With r²SCAN+D3(BJ), we obtain for AlBr$_{6}$GaPb in R3 (+0.5% [11$\bar{2}$0] uniaxial strain) a lattice constant a of 6.843 Å, a lattice constant c of 22.25 Å, a density of 4.309 g/cm³, a mean distance to the nearest neighbour of 2.448 Å, a shortest distance from Al to its first shell of neighbours of 2.324 Å and a longest distance from Al to its first shell of neighbours of 2.435 Å. With DFT (PBEsol), we obtain for Li3N in P6/mmm (+1% biaxial strain in the (0001) plane) (remark: without LO-TO splitting) a highest zone-center phonon frequency of 684 cm-1. Calculations on Ba$_{2}$O$_{3}$V in C2/m (constrained to the Sr$_{2}$VO$_{3}$ lattice) with DFT (PBEsol) yield a largest spin moment on one atom of 1.883 μB. With DFT (PBEsol), we obtain for FeMn$_{2}$Nb in P4/mmm (constrained to the NbRu$_{2}$Fe lattice) a mean distance to the nearest neighbour of 2.613 Å and a mean distance from the Mn site to its 14 nearest neighbours of 2.817 Å.